DFT results

r2SCAN on HSE06 geometries gives a vacancy on the O sublattice (V_O) in baddeleyite (ZrO2) (charge -1, spin 1/2, on the O site with 4 Zr at a mean 2.21 Å, about C1 symmetry, nucleus: Zr with 6 O at 2.03 to 2.32 Å, 3.31 Å from the atom with the most spin) (remark: not checked against measurements; the sign means little, as η is near 1) a quadrupole coupling eQVzz/h of ⁹¹Zr of -23.5 MHz.